Computed values

Crystal	Case	Method	Remark	Result
splitting of chemisorbed CH3CHCH2 into adsorbed CH3CHCH and a hydrogen adatom on Si-terminated MoSi2(112) with the tetragonal structure	-	rev-vdW-DF2	this method missed its lab check; the surface itself rearranges	forward activation barrier from the adsorbed reactant 1.18 eV; energy of the activated complex relative to the reactant in the gas phase -0.08 eV
elementary step NH* → H* + N* on the Ru/Si-terminated (110) surface of RuSi in the CsCl structure	-	r2SCAN+rVV10//rev-vdW-DF2	the same calculation in rev-vdW-DF2 missed its lab check	forward activation barrier from the adsorbed reactant 1.50 eV
CH3C(C)C(C)CH2(a) → CH2C(C)C(C)CH2(a) + H(a) on the Ru(10-15) facet	-	r2SCAN+rVV10//rev-vdW-DF2	the same calculation in rev-vdW-DF2 missed its lab check	forward activation barrier from the adsorbed reactant 0.79 eV
SiClF(ads) → SiCl(ads) + F(ads) on Si-terminated IrSi(011) (axes b < a < c)	-	r2SCAN+rVV10//rev-vdW-DF2	the same calculation in rev-vdW-DF2 missed its lab check	forward activation barrier from the adsorbed reactant 0.48 eV
surface reaction RhO(CH2CHCHCH2)_ads → RhO_ads + CH2CHCHCH2_ads over Rh(111)	-	RPBE//rev-vdW-DF2	close to its periodic image, so may depend on the cell's size	forward activation barrier from the adsorbed reactant 0.75 eV
the reaction Al(N(CH3)2)(Cp)* → Al(N(CH3)2)* + (Cp)* on Al/Co-terminated CoAl(110)	-	RPBE//rev-vdW-DF2	-	forward activation barrier from the adsorbed reactant 0.28 eV
dissociation of adsorbed N2H4 into 2 adsorbed NH2 on Mo(110) at an O precoverage of 10.7 nm⁻²	slab cell with a surface area of 1.12 nm²	rev-vdW-DF2	this method missed its lab check on clean surfaces' barriers; the layer has a lower arrangement that the search missed	forward activation barrier from the adsorbed reactant 0.89 eV; reverse activation energy relative to the separately adsorbed products 3.22 eV; transition-state destabilisation relative to the clean surface, both energies referenced to the gas (positive = less stable) 0.38 eV
reaction Ni(acac)* → Ni(CH3C(O)CHC(CH2)O)* + H* on Ni/Si-terminated NiSi(010) (axes b < a < c)	acac: acetylacetonate	rev-vdW-DF2	this method missed its lab check	forward activation barrier from the adsorbed reactant 0.81 eV
reaction Al(Me-amd)(CH3)* → Al(Me-amd)* + CH3* on Ni(111)	Me-amd: N,N'-dimethylacetamidinate	r2SCAN+rVV10//rev-vdW-DF2	the same calculation in rev-vdW-DF2 missed its lab check	forward activation barrier from the adsorbed reactant 0.44 eV
the reaction SiHOC(CH3)(CHC(CH3)(O))* → SiOC(CH3)(CHC(CH3)(O))* + H* on Si-terminated MnP-type RhSi(011) (axes b < a < c)	-	optB88-vdW//rev-vdW-DF2	the same calculation in rev-vdW-DF2 missed its lab check	forward activation barrier from the adsorbed reactant 0.87 eV
*Si3H8 → *SiH3SiHSiH3 + *H on NiSi2(111) (Si-terminated)	-	optB88-vdW//rev-vdW-DF2	the same calculation in rev-vdW-DF2 missed its lab check	forward activation barrier from the adsorbed reactant 0.55 eV; energy of the activated complex relative to the reactant in the gas phase -0.09 eV
*CHNH2 → *CNH2 + *H on TaSi2(10-12) (Si-terminated)	-	r2SCAN+rVV10//rev-vdW-DF2	the same calculation in rev-vdW-DF2 missed its lab check; the surface itself rearranges	forward activation barrier from the adsorbed reactant 0.96 eV
breakdown of SiCl3CH2CHCH2 already adsorbed on Co/Si-terminated CoSi2(110) into CH2CHCH2* and SiCl3*	-	RPBE//rev-vdW-DF2	only an estimate, as no saddle converged	forward activation barrier from the adsorbed reactant 1.35 eV; energy of the activated complex relative to the reactant in the gas phase 1.33 eV
*CH3CHCHC → *CH2CHCHC + *H on the Al/Sc-terminated Al3Sc(111) facet	-	rev-vdW-DF2	this method missed its lab check	forward activation barrier from the adsorbed reactant 0.81 eV
surface reaction C2(ad) → 2 C(ad) on the Al3Ti(110) slab terminated by Al atoms	-	rev-vdW-DF2	this method missed its lab check; the saddle has no imaginary mode on a rigid slab	forward activation barrier from the adsorbed reactant 1.35 eV
the reaction CN* → C* + N* on Ir(111) precovered with 7.8 CH per nm²	1.03 nm² cell	r2SCAN+rVV10//rev-vdW-DF2	the same calculation in rev-vdW-DF2 missed its lab check on clean surfaces' barriers; the barrier may be too high, as the path starts above the reactants' lowest state	forward activation barrier from the adsorbed reactant 3.16 eV; reverse activation energy relative to the separately adsorbed products 2.06 eV; transition-state destabilisation relative to the clean surface, both energies referenced to the gas (positive = less stable) 1.58 eV
the reaction cyclo[C(CH3)(SiCl2)CHCHCHCH]* → cyclo[C(CH3)(SiCl)CHCHCHCH]* + Cl* on Sc/Si-terminated ScSi(010) (axes c < a < b)	-	r2SCAN+rVV10//rev-vdW-DF2	the same calculation in rev-vdW-DF2 missed its lab check	forward activation barrier from the adsorbed reactant 0.38 eV
SiCl3CH2CHCH2* → CH2CHCH2* + SiCl3* step on the Ni-terminated (100) facet of δ-Ni2Si, indexed with b < a < c	-	rev-vdW-DF2	this method missed its lab check	forward activation barrier from the adsorbed reactant 1.42 eV; energy of the activated complex relative to the reactant in the gas phase -0.33 eV
the reaction SiHBr* → SiBr* + H* on W(110)	-	optB88-vdW//rev-vdW-DF2	the same calculation in rev-vdW-DF2 missed its lab check	forward activation barrier from the adsorbed reactant 0.03 eV
formation of CH2CCH* and H* from CH2CCH2* on the Mo/N-terminated β-Mo2N(001) slab	-	rev-vdW-DF2	this method missed its lab check	forward activation barrier from the adsorbed reactant 0.53 eV; energy of the activated complex relative to the reactant in the gas phase -2.46 eV
AlClI_ads → AlI_ads + Cl_ads on aluminum-terminated theta-phase CuAl2(001)	-	optB88-vdW//rev-vdW-DF2	the same calculation in rev-vdW-DF2 missed its lab check	forward activation barrier from the adsorbed reactant 0.41 eV
reaction CH2CCH* → CH2C* + CH* on Si/Ti-terminated C54-TiSi2(131) (axes a < b < c)	-	RPBE//rev-vdW-DF2	a much lower path may exist	forward activation barrier from the adsorbed reactant 1.05 eV
the reaction SiI2N(C(CH3)(NCH3))(CH3)* → Me-amd* + SiI2* on Co/Si-terminated CoSi(100)	Me-amd: N,N'-dimethylacetamidinate	rev-vdW-DF2	this method missed its lab check; further bonds break past the saddle	forward activation barrier from the adsorbed reactant 0.13 eV
the reaction NH* → H* + N* on Cu(111)	-	RPBE//rev-vdW-DF2	-	forward activation barrier from the adsorbed reactant 2.13 eV
the reaction CH3CHCH2* → CH3CHCH* + H* on Si-terminated PtSi(011) (axes b < a < c)	-	RPBE//rev-vdW-DF2	-	forward activation barrier from the adsorbed reactant 1.78 eV; energy of the activated complex relative to the reactant in the gas phase 0.68 eV
*CH3NC(CH3)NCH2 → *CH3NC(CH3)NCH + *H on the Al/Rh-terminated RhAl(110) facet	-	r2SCAN+rVV10//rev-vdW-DF2	the same calculation in rev-vdW-DF2 missed its lab check	forward activation barrier from the adsorbed reactant 0.69 eV; energy of the activated complex relative to the reactant in the gas phase -2.17 eV
CH3CH2CH(a) → CH3CH2C(a) + H(a) on the Pt(111) facet	-	r2SCAN+rVV10//rev-vdW-DF2	the same calculation in rev-vdW-DF2 missed its lab check; the saddle has no imaginary mode on a rigid slab; the saddle is mainly another motion than the bond's breaking	forward activation barrier from the adsorbed reactant 0.15 eV
HCN(a) → CH(a) + N(a) step on an ε-TaN(10-11) slab terminated by N	-	r2SCAN+rVV10//rev-vdW-DF2	the same calculation in rev-vdW-DF2 missed its lab check; the barrier may be too low, as DFT didn't follow the whole path	forward activation barrier from the adsorbed reactant 2.20 eV; energy of the activated complex relative to the reactant in the gas phase -1.45 eV
reaction Al(CH3CH(CH3)O)(N(CH3)2)2* → Al(CH3CH(CH3)O)(N(CH3)2)* + N(CH3)2* on Al-terminated γ-TiAl(110)	-	r2SCAN+rVV10//rev-vdW-DF2	the same calculation in rev-vdW-DF2 missed its lab check; the slab's lower magnetic state isn't used	forward activation barrier from the adsorbed reactant 0.77 eV; energy of the activated complex relative to the reactant in the gas phase -2.59 eV
SiCl2CH3(a) → SiClCH3(a) + Cl(a) on the Co(0001) facet	-	r2SCAN+rVV10//rev-vdW-DF2	the same calculation in rev-vdW-DF2 missed its lab check	forward activation barrier from the adsorbed reactant 0.00 eV
CH3CH* → CH3* + CH* on Si-terminated Mo3Si(110)	-	r2SCAN+rVV10//rev-vdW-DF2	the same calculation in rev-vdW-DF2 missed its lab check	forward activation barrier from the adsorbed reactant 1.40 eV